Calculated properties

Formula, System, Method, Remark, Smallest-magnitude principal value of the ⁶⁹Ga hyperfine tensor [MHz], Gallium-69 hyperfine parameter along the principal axis of second-strongest coupling [MHz], ⁶⁹Ga principal hyperfine coupling constant (largest in magnitude) [MHz]
wurtzite gallium(III) nitride, "P_N-H_i, charge 0, spin 1/2, about Cs symmetry, nucleus: Ga with 4 N at 1.95 to 1.97 Å and 1 H at 2.22 Å, 2.22 Å from the atom with the most spin, mean of 2 alike", HSE06, this charge is never the stable one; the isotropic part lacks core polarization, -32.6, -47.8, -49.1